Computed values

Cu2ZnSiS4 in Pmn21, Cr substituting for Zn, 1 in 4 / r2SCAN+rVV10 / net magnetic moment of the simulation cell (spin only): 4 μ_B / maximum local spin moment: 3.463 μ_B
Ir3Co in Imm2, (100) surface, 8.1 Å film / GGA-PBEsol / density of states within about 0.2 eV of the Fermi energy: 1.568 states/eV per atom / spin polarization P close to the Fermi level: -13.10 % / maximum local spin moment: 1.651 μ_B
(101) ThCr2Si2-type LaCo2P2 surface, d_slab = 3.5 Å / DFT-LDA / density of states within about 0.2 eV of the Fermi energy: 0.953 states/eV per atom / spin polarization P close to the Fermi level: -39.21 % / maximum local spin moment: 0.403 μ_B
intermetallic Mn3Au4 in I4/mmm, tetragonal / r²SCAN (remark: not the ground state) / lowest optical phonon frequency at Γ (imaginary shown as negative): 55.56 cm⁻¹
intermetallic Co2Cu4AgAl in Pmm2, orthorhombic / r²SCAN / density of states within about 0.4 eV of the Fermi energy: 0.405 states/eV per atom / maximum local spin moment: 1.828 μ_B
Y5CuGa4 in P4/mmm, (101) surface, 10.2 Å film / r²SCAN / work function: 3.7 eV
HgZnTe2 in I-42d, (110) surface, 6.7 Å film / HSE / surface energy σ: 0.2 J m⁻²
(100) Br1 H1 K2 O1 surface in P2_1/m, monoclinic, d_slab = 19.0 Å / r²SCAN / geometric slab thickness excluding atomic radii: 16.62 Å / shortest interatomic distance d_min: 0.968 Å
Cs2SrMnBr6 in P-3m1, neutral Mn interstitial, 30-atom cell / PBE0 / calculated largest spacing between adjacent energy levels near the Fermi level: 2.174 eV / calculated electronic gap between occupied and empty levels: 1.715 eV / net magnetic moment of the simulation cell (spin only): 18 μ_B / maximum local spin moment: 4.564 μ_B
(100) intermetallic Fe3Ir8 surface in C2/m, monoclinic, d_slab = 8.1 Å / PBEsol+SOC / magnetic moment per atom: 0.7 μ_B/atom
intermetallic Ca6AuZn5 in C2/m, monoclinic, Al_Zn (next to 8 Ca), 1 of 15 replaced / GGA-PBEsol / energy of substitution: 0.0 eV
strontium copper oxide Sr5Cu2O8 in I4/mmm, tetragonal, neutral N_i, pure-element reservoirs, 45-atom supercell / vdW-DF-cx (remark: doubtful: it includes the strain energy of another functional's geometry) / ΔEf: 2.7 eV
Ga5Al3N6P2 in Cm, Sn substituting for P (next to 3 Al and 1 Ga), 1 in 4 / HSE (remark: doubtful: it includes the strain energy of another functional's geometry) / energy of substitution: 4.8 eV
Hf2Ti2N3 in C2/m, (001) surface, 5.1 Å film / optB88-vdW / work function: 3.2 eV
(110) intermetallic FePdNi4 surface in C2/m, monoclinic, d_slab = 12.8 Å / DFT-LDA / density of states within about 0.2 eV of the Fermi energy: 1.165 states/eV per atom / spin polarization P close to the Fermi level: -68.44 % / maximum local spin moment: 2.938 μ_B
MnGeO3 in Cmcm, neutral Ge vacancy, 30-atom cell, from the pure elements / r²SCAN (remark: not the ground state; doubtful: two programs disagree under PBEsol) / ΔEf: 3.0 eV